Calculated properties

* dried a-SiO2 with strained, exposed Si sites and 1.4 free OH/nm², reaction O-H* + RuCp2 → O-Ru(C5H5)* + CpH (RuCp2 = bis(cyclopentadienyl)ruthenium), cell footprint 1.45 nm², gas pressure set to 10 Pa: transition-state theory on ωB97M-V//r2SCAN+rVV10 (remark: r2SCAN+rVV10 missed its lab check on sticking probabilities; one patch of a glass that a learned potential made; the slab has a lower form) log10 of the net rate per site in s⁻¹ at 150 °C, ignoring competing reactions -19.2, log10 of the net rate per site in s⁻¹ at 250 °C, ignoring competing reactions -14.7, log10 of the net rate per site in s⁻¹ at 350 °C, ignoring competing reactions -12.0, log10 of the net rate per site in s⁻¹ at 450 °C, ignoring competing reactions -10.3
* bare copper(111), dicobalt hexacarbonyl tert-butylacetylene adsorbed on a full inhibitor layer of aniline (bound by aniline → C6H6N* + ½ H2; 5.4 per nm²), in-plane cell area 1.48 nm²: optB88-vdW//r2SCAN+rVV10 (remark: not checked against measurements) molecular ΔE_ads (negative for binding) -0.89 eV